Computed values

Task: estimate the r2SCAN with spin–orbit coupling result for hole transport in Zn(HSeO3)2·2H2O (space group No. 14) (remark: The holes are so heavy that they may hop rather than move in bands, which the calculation assumes).
Answer: (S²σ/τ)_max at T = 300 K 11 ×10¹⁰ W/(m K² s), (S²σ/τ)_max at T = 600 K 10 ×10¹⁰ W/(m K² s) and (S²σ/τ)_max at T = 900 K 11 ×10¹⁰ W/(m K² s)